Simulation summary

compound; case; method; remark; ¹⁷O isotropic hyperfine coupling constant [MHz]; smallest-magnitude principal component of the oxygen-17 hyperfine interaction [MHz]; ¹⁷O HFC tensor principal value of intermediate magnitude [MHz]; principal ¹⁷O hyperfine coupling constant of largest magnitude [MHz]
a-InGaZnO₄ (cooling rate 3 K/ps); "O atom (neighbours Ga at 1.99 Å (which has 5 O), Zn at 2.00 Å (4 O), In at 2.27 Å (6 O), In at 2.44 Å (6 O); H at 2.19 Å; 2.2 Å from the defect) at interstitial H (charge 0; as H on metal; nearest metals Zn at 1.7 Å, Ga at 2.2 Å, Ga at 2.7 Å, In at 2.9 Å and Zn at 3.2 Å)"; HSE06 on r²SCAN geometries; "a learned potential made the glass; this form is never the stable one in HSE06"; -61.0; -24.0; -24.0; -136